Simulation summary

PBE+D3(BJ) run on ZrSnCl₈ in P2 finished: crystal density = 2.977 g/cc, mean nearest-neighbor separation = 2.398 Å, unit cell dimension a = 6.199 Å, b-axis length = 7.374 Å, lattice constant c = 6.340 Å, β (conventional cell) = 108.2 degrees
DFT (PBEsol) run on TaSi₄C₅ in R3m finished: crystal density = 5.300 g/cc, mean nearest-neighbor separation = 1.912 Å, unit cell dimension a = 3.122 Å, mean Ta-site bond distance (CN = 4) = 2.063 Å
r2SCAN meta-GGA run on Sn₂ZrSiO₆ in Amm2 finished: crystal density = 5.628 g/cc, mean nearest-neighbor separation = 1.870 Å, unit cell dimension a = 7.109 Å, b-axis length = 5.907 Å, lattice constant c = 6.363 Å, mean Sn-site bond distance (CN = 5) = 2.388 Å
DFT (PBEsol) run on niobium pentoxide in Pmmn finished: crystal density = 4.547 g/cc, mean nearest-neighbor separation = 1.862 Å, unit cell dimension a = 3.817 Å, b-axis length = 12.90 Å, lattice constant c = 3.944 Å, mean Nb-site bond distance (CN = 5) = 1.962 Å [experiment: Nb2O5 (phase not stated): density = 4.548 g/cm³ (293 K)]